Simulation summary

Crystal, Symmetry, System, Theory, Result
SbS, "P-3m1, No. 164", using the BiS cell parameters, LDA, D(E) averaged from about 0.4 eV below to about 0.4 eV above EF 0.151 states/eV per atom
VTi2Si3C6, "P3m1, No. 156", "uniaxial strain ∥ [11-20]: +2%, transverse dimensions constant", LDA, D(E) averaged from about 0.4 eV below to about 0.4 eV above EF 0.325 states/eV per atom
D024 TiPt3, -, -, WC, D(E) averaged from about 0.4 eV below to about 0.4 eV above EF 0.561 states/eV per atom
Cr2CN, P-6m2, -, r2SCAN, D(E) averaged from about 0.4 eV below to about 0.4 eV above EF 0.506 states/eV per atom
Ru6CuRhAl16, "C2/m, No. 12", +1% biaxial strain parallel to (001), PBEsol, D(E) averaged from about 0.4 eV below to about 0.4 eV above EF 0.270 states/eV per atom; elastic strain energy 2.001 meV/atom; mean in-plane stress σ∥ (positive = tensile) 2.410 GPa
VMoGe3As, "Cm, No. 8", -, r2SCAN, D(E) averaged from about 0.4 eV below to about 0.4 eV above EF 0.335 states/eV per atom
Ta2NbMoSe8, "Pmm2, No. 25", -, r²SCAN-L, D(E) averaged from about 0.4 eV below to about 0.4 eV above EF 0.590 states/eV per atom
Nb8Co4SnSb3, "Cm, No. 8", -, BEEF-vdW, D(E) averaged from about 0.4 eV below to about 0.4 eV above EF 0.839 states/eV per atom
Nb2SeS, Pmm2, Pmm2 order with 50% unlike pairs, r2SCAN, D(E) averaged from about 0.4 eV below to about 0.4 eV above EF 0.574 states/eV per atom; configurational energy relative to the ordered Pmm2 structure containing 25% unlike pairs -31.75 meV/atom
SbGaN2, "P-3m1, No. 164", using the AlGaN2 cell parameters, PBEsol, D(E) averaged from about 0.4 eV below to about 0.4 eV above EF 0.151 states/eV per atom; GH 131.4 GPa; E_Hill 366.6 GPa; single-crystal elastic constant C11 736.8 GPa; single-crystal elastic constant C12 452.2 GPa; single-crystal elastic constant C13 531.6 GPa
Rh2ZnPdBi8, "Pmmm, No. 47", -, r²SCAN+D3(BJ)-ATM, D(E) averaged from about 0.4 eV below to about 0.4 eV above EF 0.379 states/eV per atom; energy relative to the I4/mmm ordering 4.607 meV/atom
Zr4RhGa, "P4/mcc, No. 124", -, r2SCAN, D(E) averaged from about 0.4 eV below to about 0.4 eV above EF 1.153 states/eV per atom
Mg3Cu2Hg2P4, P-3m1, -, r2SCAN, D(E) averaged from about 0.4 eV below to about 0.4 eV above EF 0.172 states/eV per atom
Pt3PdTe8, R-3m, -, HSE06+D3(BJ), D(E) averaged from about 0.4 eV below to about 0.4 eV above EF 0.243 states/eV per atom
Mg4CdHgCu2Se8, "Pm, No. 6", -, r2SCAN, D(E) averaged from about 0.4 eV below to about 0.4 eV above EF 0.447 states/eV per atom
Pt2BiSbAs2, "P21, No. 4", -, HSE06, D(E) averaged from about 0.4 eV below to about 0.4 eV above EF 0.101 states/eV per atom
Ta2NbW5, "Cmmm, No. 65", -, PBEsol, D(E) averaged from about 0.4 eV below to about 0.4 eV above EF 0.519 states/eV per atom; GH 116.7 GPa; E_Hill 306.9 GPa; isotropic Poisson ratio (VRH) 0.315; longitudinal wave velocity of the polycrystalline aggregate 4.967 km/s; transverse sound velocity vt of the polycrystalline aggregate 2.579 km/s
CoPd2IrGe8, C2, -, LDA, D(E) averaged from about 0.4 eV below to about 0.4 eV above EF 0.329 states/eV per atom
Ti2MoWAg6Al6, "Fmmm, No. 69", uniaxial strain ε = -2.4% along [010], PBEsol, D(E) averaged from about 0.4 eV below to about 0.4 eV above EF 0.721 states/eV per atom; elastic strain energy 3.938 meV/atom; uniaxial tensile stress (negative in compression) -3.090 GPa
Ta2NbWSe8, "Pmm2, No. 25", +4.5% biaxial strain parallel to (010), r²SCAN+rVV10, D(E) averaged from about 0.4 eV below to about 0.4 eV above EF 0.565 states/eV per atom; elastic strain energy 55.78 meV/atom; mean in-plane stress σ∥ (positive = tensile) 8.420 GPa
Ru2NiCuAl2, "P4mm, No. 99", uniaxial strain ε = -0.5% along [100], PBEsol, D(E) averaged from about 0.4 eV below to about 0.4 eV above EF 0.851 states/eV per atom; elastic strain energy 0.130 meV/atom; uniaxial tensile stress (negative in compression) -0.716 GPa
LiZrPdGa, P-43m, -, WC, D(E) averaged from about 0.4 eV below to about 0.4 eV above EF 0.289 states/eV per atom
CoAuCuIn3, "P-3m1, No. 164", -, PBEsol, D(E) averaged from about 0.4 eV below to about 0.4 eV above EF 0.610 states/eV per atom
Ca2LuPt7P3, "I-4m2, No. 119", -, optB86b-vdW, D(E) averaged from about 0.4 eV below to about 0.4 eV above EF 0.318 states/eV per atom